compound, symmetry, theory, result
BaSb2Se4, "Cc, #9", r2SCAN+rVV10, Ba 5p orbital occupancy per atom 6.0; centroid of the occupied Ba 5p PDOS (E_VBM = 0) -12.82 eV; Sb 5s orbital occupancy per atom 1.9; centroid of the occupied Sb 5s PDOS (E_VBM = 0) -8.31 eV; Sb 5p orbital occupancy per atom 2.5; Se 4p orbital occupancy per atom 4.7
Ba2CuMgNi2F14, "P-1, #2", r2SCAN+U, Ba 5p orbital occupancy per atom 6.0; DOS-weighted average of E − E_F over occupied Ba 5p states -9.85 eV; Cu 3d orbital occupancy per atom 8.8; DOS-weighted average of E − E_F over occupied Cu 3d states -5.21 eV; Ni 3d orbital occupancy per atom 8.0; DOS-weighted average of E − E_F over occupied Ni 3d states -2.92 eV
TlAgTeF6, "P3, #143", DFT-r2SCAN, Te 5s orbital occupancy per atom 1.6; centroid of the occupied Te 5s PDOS (E_VBM = 0) -8.53 eV; Te 5p orbital occupancy per atom 1.5; centroid of the occupied Te 5p PDOS (E_VBM = 0) -5.58 eV; F 2p orbital occupancy per atom 5.6; centroid of the occupied F 2p PDOS (E_VBM = 0) -3.67 eV
K4NaCuO2Se, "P4/mmm, #123", r2SCAN+rVV10, K 3p orbital occupancy per atom 6.0; centroid of the occupied K 3p PDOS (E_VBM = 0) -13.86 eV; Cu 3d orbital occupancy per atom 9.5; centroid of the occupied Cu 3d PDOS (E_VBM = 0) -1.86 eV; O 2p orbital occupancy per atom 5.3; centroid of the occupied O 2p PDOS (E_VBM = 0) -2.23 eV
Hf8C4N3, "C2/m, #12", DFT-r2SCAN, Hf 5d orbital occupancy per atom 2.6; DOS-weighted average of E − E_F over occupied Hf 5d states -3.73 eV; C 2p orbital occupancy per atom 3.4; DOS-weighted average of E − E_F over occupied C 2p states -3.66 eV; N 2p orbital occupancy per atom 4.1; DOS-weighted average of E − E_F over occupied N 2p states -5.07 eV
Au5Al, Cmmm, DFT-r2SCAN, Au 5d orbital occupancy per atom 9.7; DOS-weighted average of E − E_F over occupied Au 5d states -4.80 eV; Al 3p orbital occupancy per atom 2.4; DOS-weighted average of E − E_F over occupied Al 3p states -4.73 eV
Mg2(O2)F5, "Cmmm, #65", DFT-r2SCAN, O 2p orbital occupancy per atom 3.4; centroid of the occupied O 2p PDOS (E_VBM = 0) -6.66 eV; F 2p orbital occupancy per atom 5.8; centroid of the occupied F 2p PDOS (E_VBM = 0) -1.50 eV
Ba3RhC4, "C2/m, #12", DFT-r2SCAN, Ba 5p orbital occupancy per atom 6.0; DOS-weighted average of E − E_F over occupied Ba 5p states -14.24 eV; Rh 4d orbital occupancy per atom 8.5; DOS-weighted average of E − E_F over occupied Rh 4d states -2.29 eV; C 2p orbital occupancy per atom 3.4; DOS-weighted average of E − E_F over occupied C 2p states -4.77 eV
CH5O3P, "P21/c, #14", r2SCAN+rVV10, C 2p orbital occupancy per atom 3.6; centroid of the occupied C 2p PDOS (E_VBM = 0) -3.02 eV; H 1s orbital occupancy per atom 0.6; centroid of the occupied H 1s PDOS (E_VBM = 0) -5.45 eV; P 3p orbital occupancy per atom 1.4; centroid of the occupied P 3p PDOS (E_VBM = 0) -5.32 eV
Y2MnFeCl2, "P3m1, #156", r2SCAN+rVV10, Cl 3p orbital occupancy per atom 5.4; DOS-weighted average of E − E_F over occupied Cl 3p states -5.45 eV
LaNiZn3, Cmcm, DFT-r2SCAN, La 5d orbital occupancy per atom 2.8; DOS-weighted average of E − E_F over occupied La 5d states -2.18 eV; La 4f orbital occupancy per atom 0.2; DOS-weighted average of E − E_F over occupied La 4f states -1.45 eV; Ni 3d orbital occupancy per atom 9.0; DOS-weighted average of E − E_F over occupied Ni 3d states -1.69 eV
Y4CO2N, "I4/mmm, #139", DFT-r2SCAN, N 2p orbital occupancy per atom 4.2; DOS-weighted average of E − E_F over occupied N 2p states -3.57 eV
C7H6Cl3NO3, "P212121, #19", r2SCAN+rVV10, C 2p orbital occupancy per atom 2.4; centroid of the occupied C 2p PDOS (E_VBM = 0) -5.27 eV; H 1s orbital occupancy per atom 0.7; centroid of the occupied H 1s PDOS (E_VBM = 0) -4.87 eV; O 2p orbital occupancy per atom 4.5; centroid of the occupied O 2p PDOS (E_VBM = 0) -3.52 eV
La8SbP3Te4, "R-3m, #166", r2SCAN+rVV10, La 5d orbital occupancy per atom 2.1; La 4f orbital occupancy per atom 0.2; DOS-weighted average of E − E_F over occupied La 4f states -2.22 eV; Sb 5s orbital occupancy per atom 1.4; DOS-weighted average of E − E_F over occupied Sb 5s states -9.24 eV; Sb 5p orbital occupancy per atom 3.6
LaInGa2, "P4/mmm, #123", DFT-r2SCAN, In 5p orbital occupancy per atom 1.7; DOS-weighted average of E − E_F over occupied In 5p states -2.98 eV; Ga 4s orbital occupancy per atom 1.2; DOS-weighted average of E − E_F over occupied Ga 4s states -5.56 eV; Ga 4p orbital occupancy per atom 1.8; DOS-weighted average of E − E_F over occupied Ga 4p states -2.47 eV
Ca2ScInO5, "Cmc21, #36", DFT-r2SCAN, Sc 3d orbital occupancy per atom 1.3; centroid of the occupied Sc 3d PDOS (E_VBM = 0) -2.28 eV; In 5s orbital occupancy per atom 0.6; centroid of the occupied In 5s PDOS (E_VBM = 0) -4.59 eV; In 5p orbital occupancy per atom 0.8; centroid of the occupied In 5p PDOS (E_VBM = 0) -2.71 eV
K4Na2TeO6, "P21/c, #14", DFT-r2SCAN, O 2p orbital occupancy per atom 5.2; centroid of the occupied O 2p PDOS (E_VBM = 0) -1.41 eV
Y3Ni8Ir, R-3m, DFT-r2SCAN, Y 4d orbital occupancy per atom 2.3; DOS-weighted average of E − E_F over occupied Y 4d states -2.79 eV; Ni 3d orbital occupancy per atom 8.8; DOS-weighted average of E − E_F over occupied Ni 3d states -1.95 eV; Ir 5d orbital occupancy per atom 8.1; DOS-weighted average of E − E_F over occupied Ir 5d states -3.02 eV
Ti5Pd9P7, "Amm2, #38", DFT-r2SCAN, Ti 3d orbital occupancy per atom 2.9; DOS-weighted average of E − E_F over occupied Ti 3d states -2.33 eV; Pd 4d orbital occupancy per atom 9.2; DOS-weighted average of E − E_F over occupied Pd 4d states -3.83 eV; P 3p orbital occupancy per atom 3.8; DOS-weighted average of E − E_F over occupied P 3p states -4.76 eV
LaPdGa2Al, I-4m2, DFT-r2SCAN, Ga 4s orbital occupancy per atom 1.0; DOS-weighted average of E − E_F over occupied Ga 4s states -6.83 eV; Ga 4p orbital occupancy per atom 2.3; DOS-weighted average of E − E_F over occupied Ga 4p states -2.66 eV; Al 3p orbital occupancy per atom 2.1; DOS-weighted average of E − E_F over occupied Al 3p states -3.40 eV
CsBaTaS4, "P21/m, #11", r2SCAN+rVV10, Cs 5p orbital occupancy per atom 6.0; centroid of the occupied Cs 5p PDOS (E_VBM = 0) -7.13 eV; Ba 5p orbital occupancy per atom 6.0; centroid of the occupied Ba 5p PDOS (E_VBM = 0) -11.79 eV; Ta 5d orbital occupancy per atom 3.7; S 3p orbital occupancy per atom 4.8
LaMgSn2, "P4/mmm, #123", DFT-r2SCAN, La 5d orbital occupancy per atom 2.6; DOS-weighted average of E − E_F over occupied La 5d states -2.36 eV; La 4f orbital occupancy per atom 0.2; DOS-weighted average of E − E_F over occupied La 4f states -1.12 eV; Sn 5s orbital occupancy per atom 1.5; DOS-weighted average of E − E_F over occupied Sn 5s states -7.20 eV
HfAuZn2, P4/mmm, DFT-r2SCAN, Hf 5d orbital occupancy per atom 3.7; DOS-weighted average of E − E_F over occupied Hf 5d states -2.32 eV; Au 5d orbital occupancy per atom 9.6; DOS-weighted average of E − E_F over occupied Au 5d states -5.24 eV; Zn 3d orbital occupancy per atom 10; DOS-weighted average of E − E_F over occupied Zn 3d states -7.30 eV
CaRhTeO6, "P-31c, #163", DFT-r2SCAN, O 2p orbital occupancy per atom 5.0; centroid of the occupied O 2p PDOS (E_VBM = 0) -3.50 eV